Computed values

H-capped germanium (100)-(2×1) surface, one H on each atom of the dimers, MoF6 adsorbed, surface cell area 1.28 nm²; r2SCAN+rVV10 (remark: an electron probably moves on adsorption); closest F···Ge contact, F of the molecule to Ge of the surface: 3.13 Å; relative lengthening of the molecule's most elongated Mo-F bond upon adsorption: 4 %